{"formula": "zinc blende indium phosphide", "lab value": "bulk modulus = 71.1 GPa (zincblende, single crystal, 300 K, from measured elastic constants, ultrasonic wave velocities)", "xc": "LAK", "bulk modulus [GPa]": 68}
{"formula": "BAl3P2As2", "sg": "Pmm2", "xc": "SevenNet-l3i5 (machine-learned potential)", "bulk modulus [GPa]": 76}
{"formula": "CsRbSnBr6", "sg": "F-43m", "xc": "GGA-PBE", "bulk modulus [GPa]": 8}
{"formula": "TiNi6Ge3Si3", "sg": "P-6m2", "xc": "PET-OMat-S (machine-learned potential)", "bulk modulus [GPa]": 157}